First-principles data

formula  symmetry  system  functional  remark  result
AuCu$_3$In  C2/c  Pb$_\text{In}$ defect, 1 of 6 replaced  MACE-MPA-0 (machine-learned potential)  -  substitution energy 0.84 eV
Hf$_2$Au$_8$Zn (0 0 1) surface  Immm  12.7-Å-thick slab  hybrid DFT (HSE06)  -  work function Φ 4.22 eV
Pt7Ag  Fm-3m  neutral Ag vacancy, 32-atom cell, Pt-rich  hybrid DFT (HSE06)  doubtful: it includes the strain energy of another functional's geometry  E$_f$ 0.39 eV
TiCrCo$_2$  P4/mmm  Vac$_\text{Cr}^{×}$ defect, 32-atom simulation cell  PBEsol+DMFT  -  long-time d-shell moment in the paramagnet (maximum over sites) 3.124 Bohr magnetons; maximum equal-time d-shell moment 3.469 Bohr magnetons
ZrGa$_2$Al$_3$  -  (001) slab, thickness ≈ 12 Å, indices referred to the ordered cell, Zn substituted for the outermost Al  DFT-PBEsol  -  electronic density of states near the Fermi level (within about 0.2 eV) 0.369 states/eV per atom
Zr$_2$Sb  I4/mmm  Vac$_\text{Sb}^{×}$ defect, 30-atom simulation cell  DFT (LDA)  -  electronic density of states near the Fermi level (within about 0.4 eV) 0.776 states/eV per atom
Cd$_2$SSe (0 1 0) surface  Pmmn  11.0-Å-thick slab  HISS  -  computed lowest direct band-gap energy E$_{dir}$ 1.330 eV
Mg4SnSeS2Te2  Pm  -  DFT (r2SCAN)  doubtful  average electron effective mass 0.32 m_0
Ta$_2$S$_3$  -  (110) slab, around 11 angstroms thick, outermost tantalum swapped out for niobium  DFT (r2SCAN)  -  electron affinity (EA) 3.27 eV
CdGa2Se2Te2  C2  -  hybrid DFT (HSE06)  -  unit cell dimension a 8.394 Å; length of lattice vector b 11.29 Å; cell length c 5.987 Å
SrSiBi2O8  P-3  -  DFT (r2SCAN)  doubtful: the cell is unstable against strain in DFT  bulk elastic modulus 52 GPa
LaCuS$_2$  P3m1  -  HSE12  -  computed energy band gap 2.88 eV